Crystal  Space group  Theory  Mean atomic volume [A^3/atom]
ZrCu6Si2  P4/mmm  DFT-r2SCAN  13.1
Ag$_5$BiSe$_5$  C2/m  DFT-r2SCAN  23.4